DFT results

DFT-r2SCAN run on LaFeAl5 (P4/mmm) finished: states at the Fermi level per eV per atom of its element (La 5d) = 0.33, states at the Fermi level per eV per atom of its element (La 4f) = 0.059, states at the Fermi level per eV per atom of its element (Fe 3d) = 0.53, states at the Fermi level per eV per atom of its element (Al 3p) = 0.15